Computed values

Crystal	Space group	Case	Functional	Remark	Result
VRu2Zn	Fm-3m	-	SCAN	-	formation enthalpy -0.32 eV per atom
AgMnAuAsTe4	I-4	-	AM05	-	total magnetic moment per atom 0.50 μB per atom
ordered Ba0.5Sr0.5Zn2O3	C2/m	-	rigid-ion Morse (force field)	doubtful: it relaxed to a cell whose proportions differ from the given one's by over 8%	Hill-averaged shear modulus G_H 42.41 GPa; Hill Young's modulus E_H 104.5 GPa; VRH Poisson's ratio 0.232; v_L (polycrystal) 4.438 km/s; polycrystalline shear wave velocity 2.623 km/s; elastic Debye temperature θ_D 367.2 K
RuF2Cl2	Cmmm	on the lattice of RuF2Br2	r2SCAN+rVV10	-	theoretical VBM–CBM gap 1.28 eV